Computed values

When a neutral C vacancy (site 2 of 2) in HfTi6SiC4 in P-6m2 (48-atom cell) is calculated with SG4, the N(E) within ~0.4 eV of EF is 0.509 states/eV per atom.
When orthorhombic Co2Ru4Ge2Si in Amm2, orthorhombic is calculated with HSE06 (remark: doubtful: the cell isn't fully relaxed), the computed E_gap is 0.00 eV.
We ran r²SCAN on V_Cu (q = 0) (4-fold site) in orthorhombic CaCuO2 in Cmmm, orthorhombic (32-atom simulation cell) and found that its N(E) within ~0.4 eV of EF is 0.267 states/eV per atom.
When the (010) surface of Cd2ZnWO6 in P21/c (11.0 Å film) is calculated with HSE06, the electron affinity χ is 3.83 eV.